Simulation summary

| Crystal | Case | Method | Remark | κL (300 K, defect mass perturbation only) [W m⁻¹ K⁻¹] |
|---|---|---|---|---|
| 4H-silicon carbide | manganese substitutional on silicon (Mn_Si), 4H polytype, quasi-cubic Si site, q = +1, spin moment 2 μB, defect density 1e20 cm⁻³, without phonon-carrier scattering, isotropic average | r²SCAN + T-matrix and Boltzmann transport | this method missed its lab check on dopants that give free carriers; leaves out scattering by the defect's spin or reorientation | 288 |